Simulation summary

According to HSE06 on r2SCAN geometries, a Zn atom (bonded to 4 O; 1.72 Å from the defect) at an O vacancy (charge 0; the missing O was bonded to 1 In and 3 Zn; nearest metals Zn at 1.5 Å, Zn at 1.7 Å, Zn at 1.7 Å, Zn at 2.7 Å and In at 3.0 Å) in amorphous indium zinc oxide with an atomic In:Zn ratio of 1:1 (remark: such values missed their lab check; a learned potential made the glass; it may ionize in a larger cell; includes a lasting rearrangement of the glass) has a ⁶⁷Zn quadrupolar coupling constant C_Q of 30.6 MHz.
According to harmonic transition-state theory on optB88-vdW//rev-vdW-DF2, the reaction TiI2* + H* → TiI* + HI* on N/Ti-terminated TiN(100) (remark: the same calculation in rev-vdW-DF2 missed its lab check on barriers; the saddle is mainly another motion than the bond's breaking) has a log10 of the forward rate constant in site⁻¹ s⁻¹ at 200 °C and unit coverages of -12.7, a log10 of the forward rate constant in site⁻¹ s⁻¹ at 300 °C and unit coverages of -8.1, a log10 of the forward rate constant in site⁻¹ s⁻¹ at 400 °C and unit coverages of -4.9 and a log10 of the reverse reaction rate per site in s⁻¹ at unit coverages and 300 °C of 12.8.